Computed values

formula & space group & case & theory & remark & Hf 4f XPS binding energy shift from the pristine host (initial-state approximation, one atom 2.7 Å away from the defect center) [eV] & Zr 3d XPS binding energy shift from the pristine host (initial-state approximation, one atom 2.7 Å away from the defect center) [eV] & initial-state Zr 3d core-level binding-energy shift relative to the perfect crystal (single atom 3.3 Å from the defect center, lower value of the 2 inequivalent sites at that distance) [eV] & initial-state Zr 3d core-level binding energy shift relative to the pristine crystal for an atom 3.3 Å from the defect center (higher value of 2 inequivalent site types at that distance) [eV] & Hf 4f XPS binding energy shift from the pristine host (initial-state approximation, one atom 4.2 Å away from the defect center) [eV] \\
\hline
ordered Hf0.5Zr0.5O2 & Pc, no. 7 & O(i)–W(Hf) complex, polar orthorhombic phase, Hf and Zr in alternate (001) planes, charge 0, on the O site with 2 Hf at 2.04 to 2.13 Å and 1 Zr at 2.17 Å & r2SCAN & such values missed their lab check, which had only other elements & 0.08 & 0.30 & -0.12 & -0.02 & -0.33 \\